Computed values

crystal, case, theory, remark, "E_f per adsorbate at 13.9 nm⁻² (average, referenced to CH4(g) and H2(g)) [eV]"
C/Rh(111) adlayer system with atomic C, supercell area of 1.01 nm², RPBE//rev-vdW-DF2, "a forced packing, past saturation", 3.21